Y3Zr2N4 [P-3m1], (0001) surface / r²SCAN / surface energy: 1.15 J/m²
Dy3Cu2Ga3 [Cmcm] / r²SCAN / formation energy: -0.61 eV per atom
Ba2Cu2NbF12 [P-1] / r2SCAN+U (remark: the magnetic order is undecided) / magnetic moment: 0.06 μB per atom
AgCu2SbS4 [I-42m] / r²SCAN / density: 4.83 g/cm³ / energy above competing phases: 18 meV/atom / cohesive energy: 3.39 eV/atom
Co5Al6 [P-3m1] / r²SCAN / shear modulus: 108 GPa / Young's modulus: 262 GPa
ThMg2Si2 [P4/mmm] / r²SCAN / density: 5.41 g/cm³ / energy above competing phases: -19 meV/atom / cohesive energy: 4.19 eV/atom / states at Fermi level: 0.36 per eV per atom
Sb4Te3Se3 [Cm] / r²SCAN / magnetic moment: 0.00 μB per atom
Au3InBi2(100) [Cmcm] / r²SCAN / surface energy: 0.46 J/m²
K2PtTe2 [Immm] / HSE06+D3 / magnetic moment: 0.00 μB per atom
AgAsO2 [P21] / r²SCAN / shear modulus: 10 GPa / Young's modulus: 29 GPa
Si3Te2S [P-3m1] / HSE06 / theoretical band gap: 0.00 eV
Nb4FeP [I422], (312) surface / r²SCAN / surface energy: 2.51 J/m²
BaP3 [P21/c] / r²SCAN / bulk modulus: 42 GPa
NbMo5(100) [Cmmm] / r²SCAN / surface energy: 2.95 J/m²
MgAl2Te2S2 [R-3m] / AFQMC on cohesion (against r2SCAN+rVV10) / correction by AFQMC to the cohesive energy: -0.06 eV per atom
DyCr2Si2C [P4/mmm] / PBEsol (remark: 4f moments left out; the magnetic order is undecided) / largest atomic moment: 0.43 μB / magnetisation: 0.14 T / size of the spin polarisation at Fermi level: 33 % / lead of parallel spins over the best other order: 3 meV per magnetic atom
BiInO4(010) [Cmmm] / r2SCAN+rVV10 / ionization energy: 7.82 eV
ZnBe3Se4 [I-42m] / r²SCAN / density: 4.59 g/cm³ / energy above competing phases: 15 meV/atom / cohesive energy: 3.77 eV/atom
Sr5CaO6 [C2/m] / derived from diffusion Monte Carlo on cohesion (with LDA's fixed nodes) and from the RPA on formation and cohesion (on r2SCAN's orbitals) / shortfall of the RPA's cohesive energy: 0.25 eV per atom
Bi2Sb2S3 [R-3m] / HSE06 with spin-orbit coupling / excess of the least direct gap over the band gap by HSE06 with spin-orbit coupling: 0.01 eV / narrowing of HSE06's band gap by spin-orbit coupling: -0.16 eV / band gap by HSE06 without spin-orbit coupling: 0.00 eV
Ta4Fe3 [P6/mmm] / r²SCAN / density: 14.12 g/cm³ / energy above competing phases: 17 meV/atom / cohesive energy: 6.61 eV/atom / states at Fermi level: 0.72 per eV per atom
Sr3SnS4 [Pmmm] / r²SCAN / shear modulus: 32 GPa / Young's modulus: 80 GPa
Ca2P2S6 [P21/c] / diffusion Monte Carlo on cohesion (with LDA's fixed nodes) / cohesive energy by diffusion Monte Carlo: 4.06 eV per atom
Mn3Fe13 [Amm2] / r²SCAN / shear modulus: 64 GPa / Young's modulus: 165 GPa